Q: What does GW (G0W0 from PBEsol) give for Hf2 S8 Sn1 Zr1 (P2/m)?
A: The calculated band gap is 1.1 eV.

Task: estimate the hybrid DFT (HSE06) result for Au2 Co1 In1 Pd1 (P3m1) (under uniaxial strain of -1% in the [0001] direction).
Answer: calculated band gap 0.0 eV

Q: What does DD-RSH-CAM give for C17H15NO4 (P1) (at 1.5 GPa)?
A: The calculated band gap is 4.9 eV.

Task: estimate the DFT (PBEsol) result for ordered Mg0.25Cd0.25Zn0.25Hg0.25Te (Pmm2) (under uniaxial strain of -2% in the [010] direction).
Answer: calculated band gap 0.6 eV